At the r2SCAN meta-GGA level, NaCl-type HRh (nonmagnetic calculation) shows a compression modulus of 250 GPa.
According to r2SCAN meta-GGA, the (116) surface of Ni7ZnP2 (space group I4/mmm) has an oxygen adsorption energy calculated with the r²SCAN functional of -0.39 eV, a nitrogen adsorption energy calculated with the r²SCAN functional of -0.72 eV and an E<sub>ads</sub>(N) − E<sub>ads</sub>(O) (r2SCAN) of -0.332 eV.
According to r2SCAN meta-GGA, La<sub>3</sub>O<sub>6</sub>Sc (space group P2<sub>1</sub>/c) has a density of 6.07 g/cm³, an energy above the lowest-energy combination of other phases of 87 meV atom⁻¹ and an E<sub>coh</sub> of 6.96 eV atom⁻¹.
At the the study of a defect (r²SCAN, along one configuration coordinate) level, a substitutional gallium impurity at the titanium site (Ga<sub>Ti</sub>) in O<sub>7</sub>TiV<sub>2</sub> (space group Pa-3) shows a full width at half maximum of the defect emission at 300 K of 0.61 eV and a HR factor of the defect of 9.4.
According to G₀W₀@r²SCAN, rhombohedral Al<sub>4</sub>C<sub>3</sub> (atoms: as cut) has a theoretical electronic energy gap E<sub>g</sub> in the G0W0 approximation of 2.40 eV. Experimentally, Al4C3 (R-3m) has a band gap of 3.0 eV (approximate value).
At the r2SCAN meta-GGA level, Pt<sub>3</sub>Tm<sub>5</sub> (space group P6<sub>3</sub>/mcm) shows a density of 13.18 g/cm³, an energy above the lowest-energy combination of other phases of 32 meV atom⁻¹ and a N(E<sub>F</sub>) of 0.80 per eV per atom.
At the r²SCAN+rVV10 level, Li<sub>6</sub>SnTl (space group R-3m) shows a net magnetic moment μ of 0.00 μB/atom.
At the r2SCAN meta-GGA level, the (11-20) surface plane of Cu<sub>2</sub>LaNi<sub>3</sub> (space group P6/mmm) (nonmagnetic calculation) shows an electron work function of 3.79 eV.
According to r²SCAN, over all directions, CaPbSr (space group Pnma) has an electron effective mass m* of 0.26 mₑ.
According to r2SCAN meta-GGA, HfOZr<sub>2</sub> (space group C2/c) has a shear modulus G of 71 GPa and a Young's modulus of 184 GPa.
According to r2SCAN meta-GGA, In<sub>2</sub>Mg<sub>5</sub> (space group Ibam) has a volume per atom of 22.9 Å³ per atom.
According to DFT (PBEsol), AlB2-type Si<sub>2</sub>U has an average energy of a set of vacancies of 1.64 eV.
According to r²SCAN+rVV10, the (20-21) surface plane of BiPd<sub>2</sub>Sb (space group P-6m2) has a surface energy of 0.94 J/m².
At the HSEsol level, CsRb7Na16Sb8Se32 (space group I-42m) shows a theoretical electronic band gap E<sub>g</sub> with SOC included of 2.51 eV, a density of 3.78 g/cm³ and an energy above the lowest-energy combination of other phases of 0 meV atom⁻¹.
At the r2SCAN meta-GGA level, Si<sub>16</sub>TaY<sub>15</sub> (space group Cmm2) shows a ΔH<sub>f</sub> of -0.84 eV atom⁻¹.
At the r2SCAN meta-GGA level, the (110) surface plane of CoMn (space group P4/mmm) shows an electron work function of 4.27 eV.
At the r2SCAN meta-GGA level, Co<sub>2</sub>O<sub>7</sub>Y<sub>2</sub> (space group Fd-3m) shows a shear modulus G of 96 GPa and a Young's modulus of 250 GPa.
According to DFT (PBEsol), C<sub>6</sub>TaV<sub>5</sub> (space group C2/m) has a density of 7.68 g/cm³, an energy above the lowest-energy combination of other phases of 85 meV atom⁻¹ and a N(E<sub>F</sub>) of 0.49 per eV per atom.
At the r²SCAN+rVV10 level, Se<sub>3</sub>Sn<sub>2</sub>Tl (space group Immm) shows a ΔH<sub>f</sub> of -0.43 eV atom⁻¹.
According to r²SCAN+rVV10, the (001) surface of NbV5C3 (space group C2/m) has a surface energy of 3.04 J/m².
According to r2SCAN meta-GGA, the (311) surface plane of Cd<sub>8</sub>STe<sub>7</sub> (space group F-43m) (remark: may be polar) has a surface energy of 0.50 J/m².
According to r2SCAN meta-GGA, Mn<sub>5</sub>Ni (space group Amm2) has a density of 6.88 g/cm³, an energy above the lowest-energy combination of other phases of 25 meV atom⁻¹, an E<sub>coh</sub> of 3.54 eV atom⁻¹ and a N(E<sub>F</sub>) of 0.46 per eV per atom.
At the r²SCAN+rVV10 level, Cs2In2Sb3 (space group P21/c) shows a ΔH<sub>f</sub> of -0.53 eV atom⁻¹.
According to r²SCAN+rVV10, CrGa<sub>2</sub>Te<sub>4</sub> (space group P-3m1) has a volume per atom of 29.5 Å³ per atom.